First-principles data

MgCdZnO₃ (Imm2, #44), Sb_Cd center, 1 of 5 replaced by PBE+D3(BJ) → calculated largest gap near EF 1.039 eV, calculated energy gap between occupied and unoccupied states 0.000 eV